{"compound": "amorphous HfO2 with 6.7 OH/nm²", "system": "tris(cyclopentadienyl)lanthanum adsorbed on a full inhibitor layer of butanethiol (bound by BuSH + OH* → C4H9S* + H2O; 3.3 per nm²), less one molecule per cell,, 1.19 nm² cell", "method": "rev-vdW-DF2//r2SCAN+rVV10", "remark": "not checked against measurements; one patch of a glass that a learned potential made", "molecular adsorption energy, E(surface + molecule) − E(surface) − E(molecule) [eV]": -1.30}